{"compound": "cubic LiCl(100) grown on tetragonal BaTe2(100)", "method": "r2SCAN+rVV10 with HSE06 band edges", "valence band step from BaTe2 to LiCl [eV]": -4.39, "conduction band step from BaTe2 to LiCl [eV]": 2.43}
{"compound": "chalcopyrite MgGeAs2(001) grown on cubic BaZrO3(100)", "method": "r2SCAN+rVV10 with HSE06 band edges", "valence band step from BaZrO3 to MgGeAs2 [eV]": 3.37, "conduction band step from BaZrO3 to MgGeAs2 [eV]": 0.207}
{"compound": "tetragonal Zr2Si(101)/fcc Cu(111)", "method": "r2SCAN+rVV10", "work of separation per unit area [J/m^2]": 3.04, "shortest distance across the interface [Å]": 2.33, "work function difference (Zr2Si minus Cu) [eV]": -1.56}
{"compound": "ZrNI on Mo0.75W0.25S2", "method": "r2SCAN+rVV10 with HSE06 band edges", "remark": "this method failed a lab check: barrier for holes", "valence band step from ZrNI to Mo0.75W0.25S2 [eV]": -0.743}
{"compound": "loellingite FeAs2(010)/tetragonal CuGaSe2(103)", "method": "r2SCAN+rVV10", "work of separation per unit area [J/m^2]": 0.793, "shortest distance across the interface [Å]": 2.38, "interface dipole potential step ΔV [eV]": -0.460}
{"compound": "Hf2Ti3BN4", "space_group": "C2/m", "method": "r²SCAN", "cell volume per atom [Å3/atom]": 10.8}
{"compound": "trigonal SrZn2As2(0001)/trigonal ZrS2(0001)", "method": "r2SCAN+rVV10", "work of separation per unit area [J/m^2]": 0.382, "shortest distance across the interface [Å]": 2.59, "interface dipole potential step ΔV [eV]": -0.654}
{"compound": "I41/amd YPO4(100) on Fm-3m ZrO2(111)", "method": "r2SCAN+rVV10 with HSE06 band edges", "valence band step from ZrO2 to YPO4 [eV]": -0.456, "conduction band step from ZrO2 to YPO4 [eV]": 2.42}